When an In atom (bonded to 5 O; 2.80 Å from the defect) at interstitial H (charge -1; as a hydroxyl; nearest metals In at 2.5 Å, Ga at 2.6 Å, In at 2.8 Å, In at 2.8 Å and Zn at 2.9 Å) in a-InGaZnO$_4$ at a low density of 5.53 g/cm³ is calculated with r²SCAN (remark: such values missed their lab check, which had only other elements; a learned potential made the glass; it may ionize in a larger cell; metals trap two of the electrons, and in HSE06 such forms are almost never as stable as charge +1), the quadrupole coupling C_Q of ¹¹⁵In is 163 MHz and the field-gradient asymmetry η is 0.81.
When interstitial O in zinc-blende GaAs (space group F-43m) (charge 0) is calculated with r²SCAN (remark: such values missed their lab check, which had only other elements; one k-point can split like atoms by about 0.3 eV), the initial-state Ga 2p binding-energy shift from the perfect crystal (one atom 4.2 Å from the defect's centre) is 0.05 eV and the initial-state Ga 2p binding-energy shift from the perfect crystal (one atom 5.0 Å from the defect's centre) is -0.21 eV.
When GaS monolayer, free-standing, with one top-side S point vacancy and one Nb atom is calculated with r2SCAN+rVV10 (remark: not checked against measurements; the atom pulls one of the sheet's from its place; a trap on the path costs more to leave; from below, a trap on the path costs more to leave; leaving the opening costs more), the barrier to pass through the sheet from where it lands (from above) is 1.99 eV and the barrier to pass through the sheet from where it lands (from below) is 1.76 eV.
We ran HSE on H_i in a-In-Ga-Zn-O (In:Ga:Zn = 2:1:2) (161-atom sample no. 1) (remark: a learned potential made the glass; the activation energy is too high, to judge by measurements) and found that its long-range migration barrier from the deepest site (charge +1) is 1.24 eV.
We ran HSE on P on N's site in β-Si3N4 (space group P63/m) (charge -1, spin 1/2, on the N site with 3 Si at a mean 1.74 Å, about C1 symmetry, nucleus: Si with 4 N at 1.72 to 1.80 Å and 1 Si at 2.45 Å, 2.45 Å from the atom with the most spin) (remark: this charge is never the stable one; the isotropic part lacks core polarization) and found that its isotropic ²⁹Si hyperfine coupling a is -35.6 MHz and its axial ²⁹Si hyperfine coupling b (A∥ = a + 2b) is -17.4 MHz.
We ran binary-encounter-Bethe (BEB) theory on Hartree-Fock orbitals with an ωB97M-V threshold on gaseous MoCl3(NH2) (name: amidotrichloromolybdenum) (remark: not checked against measurements; Hartree-Fock's electronic state may differ from DFT's) and found that its peak total electron-impact ionization cross section is 15.5 Å² and its electron energy at the peak of the ionization cross section is 74 eV.
When the gas-phase reaction Ga(OMe)3 + H2O → Ga(OH)(OMe)2 + MeOH is calculated with PBE0-D3(BJ), the magnitude of the transition state's imaginary frequency is 971 cm-1, the O-H distance in the transition state (breaking bond) is 1.199 Å, the Ga-O distance in the transition state (breaking bond) is 1.934 Å, the O-H distance in the transition state (forming bond) is 1.241 Å and the Ga-O distance in the transition state (forming bond) is 1.961 Å.
When gaseous GaMe(NH3) (name: ammine(methyl)gallium) is calculated with ωB97M-V without VV10//ωB97X-D3(BJ), the dipole moment is 3.64 D.